First-principles data

We ran HSE06 on Sc3HfN4 (space group Cmmm) (-3% uniaxial strain along [001], other dimensions held) and found that its average DOS within approximately ±0.2 eV of the Fermi level is 0.110 states/eV per atom.
When Si7Ge2Sn5 (space group R3m, #160) (at 4 GPa) is calculated with evGW0@r2SCAN, the calculated minimum direct band gap is 0.627 eV.